the second transition state in the aqueous cleavage of the In-As bond of In(OH)2(H2O)-AsH2 (a cluster model of InAs) by acid hydrolysis with H3O⁺, no further explicit waters, etchant at 1 mol/L, hydrolysis; at this point: In-As breaks / B3LYP-D4/C-PCM / d(In–As) for the bond to the leaving group 3.586 Å / imaginary frequency magnitude 58 cm^-1